Simulation summary

With GFN1-xTB (tight binding), we obtain for trigonal ordered W0.5Mo0.5S1.5Se0.5 in P3m1 (+1.2% [0001] uniaxial strain) (remark: doubtful: it relaxed to a cell whose proportions differ from the given one's by over 8%) a min. optical phonon freq. at Γ (imag. as negative) of 21.31 cm-1. With SevenNet-0 (machine-learned potential), we obtain for CaCdF4 in I41/amd an arithmetic mean of the Voigt and Reuss shear moduli of 24.23 GPa, a VRH Young's modulus of 66.29 GPa, a Poisson's ratio from the Hill-averaged bulk and shear moduli of 0.368, a polycrystalline P-wave velocity of 5.051 km/s, a polycrystalline shear wave velocity of 2.308 km/s and an elastic Debye temperature θD of 322.1 K. Experiment gives MgSe (zincblende, F-43m) a band gap of 4.0 eV. Calculations on NiAs-type MgSe with MVS yield a theoretical E_gap of 3.56 eV. With r²SCAN, we obtain for monoclinic CdGeLi2S2Se2 in C2 a mean atomic volume of 22.8 Å³ per atom. Calculations on tetragonal ordered Sc2TiMg0.5Zn0.5N in I4/mmm with r2SCAN+D3(BJ) yield an enthalpy of formation of -0.97 eV/atom. With vdW-DF, we obtain for AuSb in Cmcm (remark: doubtful: it relaxed to a cell whose proportions differ from the given one's by over 8%) a mean atomic volume of 26.6 Å³ per atom. With PBEsol+SOC, we obtain for trigonal CrSeTe in P3m1 a theoretical E_gap of 0.00 eV. With SevenNet-0 (machine-learned potential), we obtain for Ca2SnSe2S2 in Pbam a K0 of 25 GPa. Calculations on Cd5HgSe6 in P3m1 with r²SCAN (remark: without LO-TO splitting) yield a maximum zone-center phonon frequency (no LO-TO splitting) of 197 cm-1. With HSE06, we obtain for monoclinic AlB2CrMn in C2/m (remark: doubtful) a theoretical E_gap of 0.64 eV. Calculations on tetragonal AsBSi2 in I-42d ((001) plane strained biaxially by -0.75%) with PET-MAD-S 1.6+D3(BJ) (machine-learned potential) yield a mean atomic volume of 15.9 Å³ per atom. Calculations on Nb3C2 in P4/mbm (on the lattice of Nb3B2) with PBEsol yield a density of electronic states g(E) within roughly 0.2 eV on either side of the Fermi level of 0.487 states/eV per atom. Calculations on tetragonal RhTa in P4/mmm with PBEsol+DMFT yield a largest persistent d-electron local moment in the paramagnet of 0.056 μB, a max. instantaneous d moment of 1.253 μB and a quasiparticle mass enhancement of 1.035. Calculations on monoclinic ordered Zn0.75Cd0.25Se0.25S0.5Te0.25 in Cm with r²SCAN yield a hole conductivity effective mass (directional harmonic mean) of 0.328 m_0, a frequency of the highest optical mode at Γ in the computed cell of 298.5 cm-1 and a mixing energy relative to Zn4SeS2Te and Cd4SeS2Te in the Cm structure of -15.89 meV per atom. In experiments on unstrained AgAlSe2 (chalcopyrite, I-42d), the band gap is 2.55 eV. With HSE06, we obtain for AgAlSe2 in P3m1 (-0.5% biaxial strain in the (0001) plane) a theoretical min. direct gap of 1.985 eV. Calculations on pyrite-type O2Zn ((001) plane strained biaxially by -3%) with r²SCAN yield a total (electronic + ionic) dielectric constant of 9.9. With optB86b-vdW, we obtain for GaSb ((111) plane strained biaxially by +1.6%) a mean atomic volume of 30.0 Å³ per atom. Calculations on tetragonal BrCl5Cs2Po in I4mm with r²SCAN yield a total (electronic + ionic) dielectric constant of 6.8. Calculations on monoclinic S2Se4Ta2W in Cm with r²SCAN (remark: doubtful: it includes the strain energy of another functional's geometry) yield an enthalpy of formation of -0.93 eV/atom. Calculations on C11b Cr2Al in I4/mmm with HSE06 yield a mean atomic volume of 12.2 Å³ per atom. With DSH, we obtain for orthorhombic CdO3Sr2 in Imm2 ((001) plane strained biaxially by +1.6%) a theoretical E_gap of 3.79 eV. With TASK, we obtain for trigonal Al2N3Sc in P3m1 (under an applied pressure of 4 GPa) a theoretical E_gap of 4.06 eV. Calculations on tetragonal HfN2Zn in I4_1/amd with r²SCAN yield a mean atomic volume of 11.3 Å³ per atom. With PET-MAD-S 1.6 (machine-learned potential), we obtain for Ba2AuN in R3m an elastic stiffness c11 of 39.20 GPa, an elastic stiffness c12 of 43.59 GPa, an elastic stiffness c13 of 29.41 GPa, an elastic stiffness c33 of 76.94 GPa and an elastic stiffness c44 of 16.42 GPa.